LAK on r2SCAN geometries predicts that an H atom (neighbours Zn at 1.75 Å (which has 3 O), Zn at 1.82 Å (3 O); nearest O at 2.48 and 2.60 Å) at interstitial H (charge 0; as H on metal; nearest metals Zn at 1.7 Å, Zn at 1.8 Å, Ga at 3.1 Å, Zn at 3.4 Å and Ga at 3.6 Å) in low-density a-InGaZnO4 (ρ = 5.53 g/cm³) (remark: a learned potential made the glass; the structure isn't a minimum in HSE06; this form is never the stable one in HSE06) has an isotropic ¹H hyperfine coupling of 547 MHz, a principal ¹H hyperfine value (smallest in size) of 545 MHz, a principal ¹H hyperfine value (middle in size) of 546 MHz and a principal ¹H hyperfine value (largest in size) of 550 MHz. HSE06 on r2SCAN geometries gives an H atom (neighbours Zn at 1.62 Å (which has 3 O), Zn at 1.89 Å (4 O); nearest O at 2.65 and 2.88 Å) at an O vacancy holding one H (charge 0; as H on metal; the missing O was bonded to 2 Ga and 2 Zn; nearest metals Zn at 1.8 Å, Zn at 2.2 Å, Ga at 2.7 Å, Ga at 3.1 Å and Ga at 3.4 Å) in amorphous phase of In-Ga-Zn-O with 1:3:6 cation stoichiometry (remark: not checked against measurements; a learned potential made the glass; this form is never the stable one in HSE06) an isotropic ¹H hyperfine coupling of 3.2 MHz, a principal ¹H hyperfine value (smallest in size) of 2.4 MHz, a principal ¹H hyperfine value (middle in size) of 2.6 MHz and a principal ¹H hyperfine value (largest in size) of 4.7 MHz. LAK on r2SCAN geometries gives an H atom (neighbours Ga at 1.75 Å (which has 4 O), Ga at 1.78 Å (4 O); nearest O at 2.38 and 2.69 Å) at an O vacancy holding one H (charge 0; as H on metal; the missing O was bonded to 3 Ga; nearest metals Ga at 1.9 Å, Ga at 2.0 Å, Ga at 3.0 Å, Ga at 3.0 Å and Ga at 3.0 Å) in Ga2O3 with an amorphous structure (remark: not checked against measurements; a learned potential made the glass; this form is never the stable one in HSE06) an isotropic ¹H hyperfine coupling of 13.7 MHz, a principal ¹H hyperfine value (smallest in size) of 10.9 MHz, a principal ¹H hyperfine value (middle in size) of 11.4 MHz and a principal ¹H hyperfine value (largest in size) of 18.9 MHz. HSE06 on r2SCAN geometries predicts that an H that isn't a hydroxyl's at an O vacancy holding one H (charge 0; with one electron trapped on metals) in amorphous Ga-Zn oxide (Ga:Zn = 5:1) (remark: not checked against measurements; a learned potential made the glass; such forms are almost never the stable ones; some sites may ionize in a larger cell; some sites aren't minima in HSE06) has an isotropic ¹H hyperfine coupling (mean over the 3 sites where it's bonded to 1 Ga and 1 Zn) of 91 MHz. HSE06 on r2SCAN geometries gives an H atom (neighbours Ga at 1.71 Å (which has 3 O), In at 1.99 Å (5 O); nearest O at 2.65 and 2.70 Å) at an O vacancy holding one H (charge 0; as H on metal; the missing O was bonded to 1 In and 2 Ga; nearest metals Ga at 1.6 Å, Ga at 1.9 Å, In at 2.5 Å, Zn at 3.3 Å and In at 3.5 Å) in amorphous phase of In-Ga-Zn-O with 1:3:2 cation stoichiometry (remark: not checked against measurements; a learned potential made the glass; it may ionize in a larger cell; this form is never the stable one in HSE06) an isotropic ¹H hyperfine coupling of 149 MHz, a principal ¹H hyperfine value (smallest in size) of 141 MHz, a principal ¹H hyperfine value (middle in size) of 143 MHz and a principal ¹H hyperfine value (largest in size) of 164 MHz. HSE06 on r2SCAN geometries gives an H atom (neighbours Zn at 2.08 Å (which has 3 O); nearest O at 2.37 and 2.62 Å; H at 0.764 Å) at an O vacancy holding two H (charge +1; as H2; the missing O was bonded to 2 Ga and 2 Zn; nearest metals Ga at 1.9 Å, Zn at 2.4 Å, Zn at 3.0 Å, Zn at 3.0 Å and Ga at 3.1 Å) in amorphous Ga-Zn mixed oxide with a molar Ga-to-Zn ratio of 1:1 (remark: not checked against measurements; a learned potential made the glass; this form is never the stable one in HSE06) an isotropic ¹H hyperfine coupling of 52.1 MHz, a principal ¹H hyperfine value (smallest in size) of 50.3 MHz, a principal ¹H hyperfine value (middle in size) of 50.9 MHz and a principal ¹H hyperfine value (largest in size) of 55.2 MHz.